crystal  system  method  remark  result
amorphous indium gallium zinc oxide with an atomic ratio of In:Ga:Zn = 2:2:1  O atom (bonded to 1 Ga and 2 Zn; 3.85 Å from the defect) at interstitial H (charge +1; as a hydroxyl; nearest metals Zn at 2.3 Å, Zn at 2.5 Å, In at 2.7 Å, Ga at 2.9 Å and Ga at 3.0 Å)  LAK on r2SCAN geometries  such values missed their lab check; a learned potential made the glass; includes a lasting rearrangement of the glass  quadrupole coupling C_Q of ¹⁷O 2.48 MHz
formation of RhH(CH3)Cl(PF3)2 from RhCl(PF3)2 and CH4 by gas-phase oxidative addition  -  PW6B95-D3(BJ)//ωB97X-D3(BJ)  the same calculation in ωB97M-V missed its lab check on transition metals' reaction enthalpies  reaction enthalpy at 298 K 52.4 kJ/mol
rutile TiO2 with 1 Mg for Ti and 2 Ta for Ti in 8 formula units  lowest arrangement found, stress-free, space group Imm2, the ideal rutile cell's axes a ≤ b  r2SCAN+rVV10  this method missed its lab check; functionals disagree on how polar it is; the cell is polar, so this may be a frozen ferroelectric's response; undoped rutile TiO2 comes out much too soft  soft-mode frequency along a 79 cm-1; soft-mode frequency along b 79 cm-1; soft-mode frequency along c 83 cm-1; soft-mode share of the ionic permittivity along a 0.39; soft-mode share of the ionic permittivity along b 0.39; soft-mode share of the ionic permittivity along c 0.11
P21/c HfO2 with 12.5% of the cations replaced by Y, charge-balanced by O vacancies at 3.12% site concentration  coherent with the (111) plane of the polar phase at +2% biaxial strain, in its own most stable orientation, one SQS supercell (Hf28Y4O62)  DFT-LDA  not checked against measurements  calculated band gap (counting any defect levels) 3.65 eV
solid Co(C6H10O)(C5H5) (C6H10O has SMILES C=CCOCC=C)  molecular crystal, sp. gr. P21/c, Z(primitive) = 4  rev-vdW-DF2  -  density 1.594 g/cm³; lattice constant along the unique axis 7.359 Å
α-quartz SiO2  substitutional As impurity at the Si site next to a substitutional Zr impurity at the Si site, charge +1, atom: Zr with 4 O at 1.92 to 2.02 Å, part of the defect  r2SCAN ΔSCF  such values missed their lab check, which had only other elements  core-level Zr 3d binding-energy shift (relative to Zr on Si's site at charge 0) 1.14 eV; initial-state part of the Zr 3d shift (relative to Zr on Si's site at charge 0) 1.20 eV; final-state (screening) part of the Zr 3d shift (relative to Zr on Si's site at charge 0) -0.06 eV
(O2)_i in a-InGaO (In:Ga = 2:1)  at a site beside a void where it rests at charge 0 as a triplet O2 molecule, with O bonded to Ga at 2.33 Å, and O bonded to In at 2.41 Å  HISS  a learned potential made the glass; not checked against measurements, and a related check on crystals missed; one site in one model  transition level below conduction band (0/-1) 1.80 eV
amorphous indium gallium zinc oxide with an atomic ratio of In:Ga:Zn = 1:1:4  O atom (of a hydroxyl; neighbours Zn at 2.01 Å (which has 4 O), Zn at 2.09 Å (5 O), In at 2.21 Å (6 O); H at 0.974 Å; 0.97 Å from the defect) at interstitial H (charge +1; as a hydroxyl; nearest metals Zn at 2.3 Å, Zn at 2.5 Å, Zn at 2.5 Å, In at 2.6 Å and Ga at 2.7 Å)  r2SCAN meta-GGA  not checked against measurements; a learned potential made the glass; without the cell's charged background, about 0.2 eV higher per unit of positive charge; with the core hole its sign may differ  initial-state O 1s binding-energy shift (relative to its element's mean in the defect-free film) 1.26 eV; initial-state O 1s binding-energy shift (relative to the same atom without the defect) 1.18 eV
bare Ru(0001) surface  reaction Hf(NMe2)4 → C8H23HfN4* + H* (by C-H scission; Hf(NMe2)4 = tetrakis(dimethylamido)hafnium) at a full inhibitor layer of HCOOH (bound by HCOOH → CHO2* + ½ H2; 7.6 per nm²), less one molecule per cell,, cell footprint 1.57 nm², gas pressure set to 10 Pa  transition-state theory on optB88-vdW//r2SCAN+rVV10  not checked against measurements; assumes that the H is carried off; the inhibitors move aside, over an unknown barrier; with estimated vibrations  log10 of the net rate per site in s⁻¹, ignoring competing reactions (150 °C) 1.0; log10 of the net rate per site in s⁻¹, ignoring competing reactions (250 °C) -0.5; log10 of the net rate per site in s⁻¹, ignoring competing reactions (350 °C) -1.4
gas-phase dissociation HCOOMe⁻ (in loosely held pieces) → CH2OCHO⁻ + H  parent molecule: methyl formate  ωB97M-V//ωB97X-D3(BJ)  not checked against measurements; the ion is at best metastable  dissociation energy at 0 K 3.20 eV
tin-doped tetragonal-phase ZrO2 (P42/nmc), doping level 37.5% of cation sites  fully relaxed Zr20Sn12O64 supercell, one special quasi-random structure  r2SCAN+rVV10  not checked against measurements  mean optical permittivity 4.78
reaction MoCl4(g) + 2 chd(g) → Mo(s) + 2 C6H6(g) + 4 HCl(g)  chd: 1,3-cyclohexadiene  r2SCAN+rVV10//rev-vdW-DF2  this method missed its lab check, putting depositions too far uphill  electronic reaction energy 0.57 eV; reaction free energy with each gas at 1 bar (200 °C) -1.47 eV; reaction free energy with each gas at 1 bar (300 °C) -1.82 eV; reaction free energy with each gas at 1 bar (400 °C) -2.17 eV
the reaction CHNH* → HCN* + H* on Si-terminated NbSi2(10-12)  -  RPBE//rev-vdW-DF2  the surface itself rearranges  activation barrier from the adsorbed reactant 1.07 eV
amorphous indium gallium zinc oxide with an atomic ratio of In:Ga:Zn = 3:1:2  In atom (neighbours O at 2.08, 2.10, 2.13, 2.21, 2.35 and 2.56 Å; nearest metal Zn at 3.08 Å; 3.9 Å from the defect) at interstitial H (charge 0; as H on metal; nearest metals Zn at 1.7 Å, Zn at 1.9 Å, Zn at 2.7 Å, In at 3.0 Å and Zn at 3.1 Å)  LAK on r2SCAN geometries  a learned potential made the glass; the structure isn't a minimum in HSE06; this form is never the stable one in HSE06  net s spin on the atom (in its PAW sphere) 0.002 electrons; net p spin on the atom (in its PAW sphere) 0.004 electrons; net d spin on the atom (in its PAW sphere) 0.002 electrons
monoclinic ZrO2  substitutional N impurity at the O site next to interstitial H, charge +2, at a 3-fold site of O, C1 symmetry, atom: the defect's N, with 1 H, 1 O and 2 Zr as neighbours  r2SCAN meta-GGA  -  single-atom (Einstein) wavenumber (stiffest axis, with all other atoms held) 987 cm-1; single-atom (Einstein) wavenumber (middle axis, with all other atoms held) 703 cm-1; single-atom (Einstein) wavenumber (softest axis, with all other atoms held) 526 cm-1
a 2-atom Cu cluster on bare TiN(100)  unreacted with the surface  r2SCAN+rVV10  this method missed its lab check  energy of the heaped or upright form less the flat-lying form 0.48 eV
3C-SiC  substitutional Be impurity at the C site, defect charge +4, off-center Be resembling an interstitial next to a vacancy, scattering by free carriers excluded, 1e20 defects per cm³  PBEsol (partly with r2SCAN force constants) + T-matrix and Boltzmann transport  the same calculation in r2SCAN missed its lab check on dopants that give free carriers; the defect's scattering is probably a little low; may not be converged in the phonon mesh; from a small supercell, whose images affect the defect strongly  lattice thermal conductivity at 200 K 309 W/(m K); lattice thermal conductivity at 400 K 158 W/(m K); lattice thermal conductivity at 600 K 112 W/(m K)
amorphous indium gallium oxide with an atomic In:Ga ratio of 1:1  O atom (bonded to 4 In; 2.42 Å from the defect) at an O vacancy (charge 0; the missing O was bonded to 4 In; nearest metals In at 1.7 Å, In at 2.1 Å, In at 2.5 Å, In at 2.6 Å and Ga at 3.8 Å)  r2SCAN meta-GGA  such values missed their lab check; a learned potential made the glass; includes a lasting rearrangement of the glass; the sign means little, as η is near 1  quadrupole coupling C_Q of ¹⁷O -2.39 MHz; field-gradient asymmetry η 0.93
gas-phase reaction P(tBu)3 → PH(tBu)2 + Me2C=CH2  -  transition-state theory on CCSD(T)//PBE0-D3(BJ)  not checked against measurements  log10 of the high-pressure rate constant in s⁻¹ (200 °C) -17.0; log10 of the high-pressure rate constant in s⁻¹ (300 °C) -11.5; log10 of the high-pressure rate constant in s⁻¹ (400 °C) -7.6
wet-etch reaction in which aqueous OH⁻ breaks the Si-Si bond of silicon modeled as a SiH2(OH)-Si(SiH3)3 cluster  1 M etchant, 3 more waters treated explicitly, associative channel  B3LYP-D4/C-PCM  this method missed its lab check  Gibbs energy rise at 25 °C (between the two points that set ωB97M-V's barrier) 66.7 kJ/mol
aqueous cleavage of the Si-N bond of Si(OH)2-NH in the ring Si(OH)2NH(SiH2NH)2 (a cluster model of silicon nitride) by F⁻  1 M etchant, 3 more waters treated explicitly, associative channel  ωB97M-V/SMD//B3LYP-D4  this method missed its lab check  electronic energy of the product complex relative to the separated reactants -76.8 kJ/mol
gaseous SnEt3Cl  name: chlorotriethyltin  binary-encounter-Bethe (BEB) theory on Hartree-Fock orbitals with an ωB97M-V threshold  not checked against measurements  total electron-impact ionization cross section at 10 eV 0.236 Å²; total electron-impact ionization cross section at 12 eV 0.950 Å²; total electron-impact ionization cross section at 15 eV 3.27 Å²; total electron-impact ionization cross section at 20 eV 8.74 Å²; total electron-impact ionization cross section at 30 eV 16.5 Å²; total electron-impact ionization cross section at 50 eV 22.7 Å²
gas-phase abstraction from ScCl3 by SiH3 to form ScCl2 and SiH3Cl  -  transition-state theory with Eckart tunneling on r2SCAN-D4//ωB97X-D3(BJ)  not checked against measurements; in ωB97M-V at 300 °C it's limited by the products' separation, so only an upper bound; overstated, as the saddle lies below the reactants  log10 of the rate constant in cm³ molecule⁻¹ s⁻¹ (100 °C, high-pressure limit) -19.2; log10 of the rate constant in cm³ molecule⁻¹ s⁻¹ (200 °C, high-pressure limit) -17.2; log10 of the rate constant in cm³ molecule⁻¹ s⁻¹ (300 °C, high-pressure limit) -15.9; log10 of the rate constant in cm³ molecule⁻¹ s⁻¹ (400 °C, high-pressure limit) -15.0
H interstitial in a monoclinic ZrO2(010) stack sandwiched between TiN(001) electrodes, with 5.5 more O atoms per nm²  interface 1, 3.3 Å on the electrode side, density per area 9.2×10¹³ cm⁻²  DFT (PBEsol)  one site in one model; only metastable here; not checked against measurements  formation energy at the electrode's Fermi level (against H2 molecules) 1.94 eV